Computed values

[DFT-PBEsol] GeSi₂ (P3̄m1, #164), neutral Si on the Ge site, in-plane biaxial strain of +1%, (0001) orientation (pseudocubic {111}), 24-atom simulation cell: average outward displacement of the defect's nearest neighbors = -0.034 Å, maximum displacement of a host atom from its unrelaxed position = 0.042 Å
[DFT-PBEsol] Zn₅MgO₆ (R3, #146), neutral O vacancy (site 4 of 4), 24-atom host supercell: average outward displacement of the defect's nearest neighbors = -0.141 Å, maximum displacement of a host atom from its unrelaxed position = 0.200 Å
[DFT-PBE] AlSc₂N₃ (Immm, #71), neutral N vacancy (site 2 of 2), 30-atom host supercell: average outward displacement of the defect's nearest neighbors = 0.072 Å, maximum displacement of a host atom from its unrelaxed position = 0.107 Å
[DFT-PBEsol] PbHCl (P6₃/mmc, #194), neutral H vacancy, 24-atom host supercell: average outward displacement of the defect's nearest neighbors = 0.069 Å, maximum displacement of a host atom from its unrelaxed position = 0.075 Å